DFT results

hybrid DFT (HSE06) predicts that V_O defect in the interface region of a-HfO$_2$ on a-InGaZn$_4$O$_7$ (a-InGaZn$_4$O$_7$ side, 5.1 Å from interface 2, local coordination 2 Ga + 2 Zn) (remark: one site in one model; shallow levels aren't counted; the defect moves or rebonds away from this site; a lower structure may be missing) has a stable charge state across the a-InGaZn$_4$O$_7$ band gap of 2 e.